Computed values

GeTiO4 in F-43m, on the lattice of GeSiO4; DFT-HSE06; theoretical energy band gap: 7.0 eV